Simulation summary

We ran PET-MAD-S 1.6 (machine-learned potential) on Cd2Sn2AsP3 (space group C2) and found that its shear modulus (Hill average) is 25.83 GPa, its Young's modulus (Hill average) is 67.69 GPa, its Poisson's ratio (Hill average) is 0.310, its longitudinal speed of sound in a polycrystal is 4.335 km/s, its transverse speed of sound in a polycrystal is 2.274 km/s and its elastic Debye temperature is 255.0 K.
When In2Ga2S3Se (space group R3m) is calculated with SevenNet-0+D3(BJ) (machine-learned potential), the shear modulus (Hill average) is 15.37 GPa, the Young's modulus (Hill average) is 40.05 GPa, the elastic constant C11 is 82.02 GPa, the elastic constant C12 is 33.80 GPa, the elastic constant C13 is 11.69 GPa and the elastic constant C33 is 46.83 GPa.
When V3Ag (space group Cmmm) is calculated with SevenNet-l3i5 (machine-learned potential), the shear modulus (Hill average) is 39.15 GPa, the Young's modulus (Hill average) is 107.6 GPa, the Poisson's ratio (Hill average) is 0.374, the longitudinal speed of sound in a polycrystal is 5.172 km/s, the transverse speed of sound in a polycrystal is 2.319 km/s and the elastic Debye temperature is 316.7 K.
We ran DFT (PBEsol) on Pb6S5Te (space group C2/m) and found that its shear modulus (Hill average) is 29.47 GPa, its Young's modulus (Hill average) is 75.12 GPa, its Poisson's ratio (Hill average) is 0.274, its longitudinal speed of sound in a polycrystal is 3.474 km/s and its transverse speed of sound in a polycrystal is 1.937 km/s.
When K2BeGeCl6 (space group R3) is calculated with PET-OMat-S (machine-learned potential), the shear modulus (Hill average) is 3.28 GPa, the Young's modulus (Hill average) is 8.67 GPa, the elastic constant C11 is 16.06 GPa, the elastic constant C12 is 7.99 GPa, the elastic constant C13 is 6.29 GPa and the elastic constant C33 is 7.42 GPa.
We ran PET-MAD-S 1.6+D3(BJ) (machine-learned potential) on Sc3Y2GaN6 (space group P-6m2) and found that its shear modulus (Hill average) is 60.14 GPa, its Young's modulus (Hill average) is 158.3 GPa and its Poisson's ratio (Hill average) is 0.317.
We ran DFT (PBEsol) on Ga2AlNAs2 (space group I-4m2) and found that its shear modulus (Hill average) is 46.36 GPa, its Young's modulus (Hill average) is 118.8 GPa, its elastic constant C11 is 163.9 GPa, its elastic constant C12 is 43.00 GPa, its elastic constant C13 is 67.48 GPa and its elastic constant C33 is 132.0 GPa.
We ran DFT (PBEsol) on SiGe9 (space group Cm) and found that its shear modulus (Hill average) is 50.40 GPa, its Young's modulus (Hill average) is 122.0 GPa, its Poisson's ratio (Hill average) is 0.210, its Vickers hardness (empirical estimate) is 7.610 GPa and its longitudinal speed of sound in a polycrystal is 5.227 km/s.